| Formula | Case | Functional | Remark | Change in the cell's dipole moment on adsorption (positive if its positive end points outward) [e Å] | Zero-point energy (ZPE) contribution to the adsorption energy [eV] | Adsorption entropy from harmonic vibrational frequencies at 250 °C and 1 bar [J/(mol K)] |
|---|---|---|---|---|---|---|
| methylated amorphous SiO2 as a model for SiOCH, with 2.8 Si–CH3 nm⁻² and 1.4 OH nm⁻² | trimethoxy(propyl)silane adsorbed, in-plane cell area 1.45 nm² | r2SCAN+rVV10 | one patch of a glass that a learned potential made; the slab may have a lower form | 0.07 | 0.06 | -222 |
| amorphous Si3N4 with 4.3 NH2 and 4.3 NH per nm², carrying the product of N-H* + Mo(NtBu)2(NMe2)2 → N-Mo(NtBu)2(NMe2)* + HNMe2 | H2 adsorbed, 2.33 nm² cell | r2SCAN+rVV10 | one patch of a glass that a learned potential made; the slab has a lower form | -0.01 | 0.06 | -75 |